DFT results

r2SCAN run on triclinic MgAs2O5 in #2 finished: incompressibility = 47 GPa
HSE06 run on Rb2LaTi2O6F in I4/mmm finished: computed bandgap = 4.00 eV
r2SCAN+rVV10 run on monoclinic SnLa3LiTe3 in #9 finished: incompressibility = 47 GPa
r2SCAN run on rhombohedral Cu4SrAs2 in #166, slab: large finished: CO adsorption energy using the regularized-restored SCAN (r²SCAN) functional = -0.95 eV
r2SCAN run on monoclinic CuLiSi2B12(10-1) surface in #7 (remark: may be polar) finished: surface energy = 2.44 J/m^2
HSE06 run on trigonal ordered Ge0.75Si0.25O2 in #152 finished: computed minimum direct energy gap = 5.88 eV
r2SCAN+U run on rhombohedral CoMn2Ti3P6O24 in #146 finished: theoretical density = 3.29 g/cm³, decomposition energy (negative if stable) = 15 meV atom⁻¹
HSE06 run on monoclinic TiHf2O6 in #14 finished: computed minimum direct energy gap = 4.50 eV, computed electronic band gap Eg with SOC included = 4.50 eV
r2SCAN run on Ba7Hf4O13 in I4/mmm finished: mean atomic volume = 18.7 Å³/atom
r2SCAN run on Na16W7TeO32 in P-43m finished: mean atomic volume = 13.4 Å³/atom
r2SCAN run on tetragonal CrTi4C5 in #87 finished: incompressibility = 257 GPa
r2SCAN+rVV10 run on tetragonal ordered Hg0.45Zn0.55Se0.8S0.2 in #82 finished: enthalpy of formation = -0.56 eV atom⁻¹
r2SCAN run on monoclinic AlCsS2 in #15 finished: theoretical density = 2.97 g/cm³, decomposition energy (negative if stable) = -79 meV atom⁻¹, cohesive energy (E_coh) = 4.10 eV atom⁻¹
HSE06 run on Zn3BeO4 in Cm finished: mean atomic volume = 10.5 Å³/atom
r2SCAN+U+rVV10 run on rhombohedral RhCrCl6 in #146 finished: mean atomic volume = 21.9 Å³/atom
r2SCAN+rVV10 run on rhombohedral HgBa3Na2Po2Te2 in #166, neutral vacancy on the Te sublattice, Te-rich growth conditions finished: defect formation enthalpy ΔHf = 4.75 eV